At the r²SCAN+rVV10 level, the etch step (*Si)SiBr3 → *SiBr + SiBr2(g) (SiBr2 leaving; once the site has reacted with 2 HBr) on Si(100)-(2×1), with one H on each dimer atom (1.18 nm² cell) (remark: its k-points omit Γ, so the gap may be too wide) shows a vacuum-aligned HOMO level of the starting slab of -5.54 eV and a lowest unoccupied level of the slab relative to the vacuum level before reaction of -3.73 eV.

At the r²SCAN+rVV10 level, α-quartz SiO2(0001) with 9.7 geminal silanols per nm², after adsorbing 4.2 HCl per nm² (1.44 nm² cell) shows a highest occupied energy level of the slab with respect to vacuum of -8.37 eV and a lowest empty electronic level of the slab, measured from vacuum of -2.63 eV.